Computed values

orthorhombic Ca$_3$Sn$_5$ (Cmcm, orthorhombic); r²SCAN; ε$_1$ at 633 nm: -3.5; imaginary part of the dielectric function at 633 nm: 29
monoclinic Sr$_2$PdBr (P2$_1$/m, monoclinic); r²SCAN+rVV10; ε$_1$ at 633 nm: 0.56; imaginary part of the dielectric function at 633 nm: 6.2
tetragonal YSc$_4$Pd$_5$ (P4/mmm, tetragonal); r²SCAN; ε$_1$ at 633 nm: -5.4; imaginary part of the dielectric function at 633 nm: 6.1
Rh5IrPt2 (I4/mmm); r²SCAN; ε$_1$ at 633 nm: -33; imaginary part of the dielectric function at 633 nm: 31
orthorhombic WMnCo (Imma, orthorhombic); r²SCAN; ε$_1$ at 633 nm: 2.3; imaginary part of the dielectric function at 633 nm: 30
tetragonal NdRuAsO (P4/nmm, tetragonal); r²SCAN; ε$_1$ at 633 nm: 15; imaginary part of the dielectric function at 633 nm: 15
hexagonal Ti$_3$Ir$_2$In$_3$ (P$\bar{6}$2m, hexagonal); r²SCAN; ε$_1$ at 633 nm: -1.5; imaginary part of the dielectric function at 633 nm: 25
Mg2Rh (P-62m); r²SCAN; ε$_1$ at 633 nm: -4.0; imaginary part of the dielectric function at 633 nm: 19
trigonal Nb$_3$V$_8$Sb (P3m1, trigonal); r²SCAN; ε$_1$ at 633 nm: -0.62; imaginary part of the dielectric function at 633 nm: 33
tetragonal Zr$_5$SnGe$_2$ (I4/mcm, tetragonal); r²SCAN; ε$_1$ at 633 nm: 3.5; imaginary part of the dielectric function at 633 nm: 16
MgGa2Al (Pnma); r²SCAN; ε$_1$ at 633 nm: -26; imaginary part of the dielectric function at 633 nm: 40
rhombohedral Y$_8$As$_4$PSe$_3$ (R$\bar{3}$m, rhombohedral); r²SCAN; ε$_1$ at 633 nm: 6.5; imaginary part of the dielectric function at 633 nm: 3.0